compound  case  method  remark  result
isolated slab with 6 metal-atom layers built from bulk P42/nmc ZrO$_2$ in the (001) orientation  hkl for a 3.6 × 3.6 × 5.2 Å cell, adsorbate-free, in-plane cell optimized, areas quoted as cleaved  HSE06 on r2SCAN+rVV10 geometries  not checked against measurements; the film left that phase as it relaxed, and what it became depends on the search  surface excess energy per unit area relative to the parent crystal, averaged over both sides 0.669 J m-2; total energy relative to the bulk m-phase (P21/c) 275.1 meV per cation
substrate-free film of 8 cation planes cut parallel to (100) from a halite-type GaN crystal (Fm-3m)  (2×2) surface cell of 36 Å², 2 HF adsorbed per side  one-shot HSE06 on r2SCAN+rVV10 orbitals and geometries  not checked against measurements; the film left that phase as it relaxed, and what it became depends on the search  surface excess energy per unit area relative to the parent crystal and gaseous HF at 0 K, averaged over both sides -5.644 J m-2; excess energy over bulk wurtzite (space group P63mc) and isolated HF at 0 K 188.4 meV per cation; mean HF uptake energy per molecule, relative to the adsorbate-free film (negative if downhill) -7.404 eV